First-principles data

Q: What does r2SCAN meta-GGA give for Ag3 Ir2 Li1 O6 in C2/m, No. 12 (temperature: 300 K)?
A: The κ_lat (a axis) is 3.5 W/mK, the phonon thermal conductivity along b is 2.9 W/mK and the lattice part of the thermal conductivity along c is 5.7 W/mK.

Task: estimate the r2SCAN meta-GGA result for Ca3 In2 P4 in Pnnm, No. 58 (temperature: 300 K).
Answer: lattice contribution to the thermal conductivity 1.9 W/mK, lattice thermal conductivity κl in the absence of isotopic disorder 1.9 W/mK, lattice thermal conductivity at a grain size of 100 nm 1.3 W/mK, phonon thermal diffusivity 1.2 mm²/s, ρc_v 1.60 MJ/(m³ K) and heat-capacity-weighted phonon–phonon linewidth in per cent of frequency 3.0